Computed values

- EuOs4Sb12 [Im-3], +3% uniaxial strain along [111]: DFT (PBE) (remark: doubtful) density of states within about 0.4 eV of the Fermi level 0.568 states/eV per atom, spin polarisation near the Fermi level 27.92 %
- GdAuGe3 [Cmmm]: PBE+U magnetic moment 0.0 μB/atom